First-principles data

With HSE, we obtain for Sn on Hf's site next to Y on Hf's site in monoclinic HfO2 (P21/c) (charge +1, spin 1, about C1 symmetry) a total spin-up minus spin-down population of the Hf atoms of -0.06 electrons, a total spin-up minus spin-down population of the O atoms of 2.06 electrons, a total spin-up minus spin-down population of the Sn atoms of -0.01 electrons and a total spin-up minus spin-down population of the Y atoms of 0.01 electrons.
With harmonic transition-state theory on rev-vdW-DF2, we obtain for the reaction SiH3CH3* → CH3* + SiH3* on Si-terminated tetragonal MoSi2(112) precovered with 6.5 CH3 per nm² (1.24 nm² cell) (remark: this method missed its lab check on clean surfaces' barriers; the surface itself rearranges; the layer rearranges into a higher form than its reference, and a lower one may exist; the layer has a lower arrangement that the search missed; the barrier may be far too high, as the path may not begin at the reactant's lowest pose; counts from the reactant's rearranged layer; the top may be too high, as its layer is in a higher form than the reactant's; may include a further rebuilding of the surface) a log₁₀(k_−1/s⁻¹), reverse step, per site with θ = 1 for each reacting adsorbate, T = 300 °C of -6.3.
Calculations on substitutional gold adjacent to substitutional gallium in silicon (Si) (charge +1, spin 1/2, about Cs symmetry, nucleus: Si with 4 Si at 2.36 Å, 3.78 Å from the atom with the most spin) with PBEsol on HSE06 geometries yield an integrated spin magnetization in the atom's Voronoi volume of 0.018 electrons.
Calculations on a free-standing 2.97 nm thick (112) film of Al3Ti (I4/mmm) (D022 structure, 13 atomic layers) with PBEsol on rescaled r2SCAN geometries (remark: functionals differ widely on its moments) yield a max. site magnetic moment of 0.00 μ_B.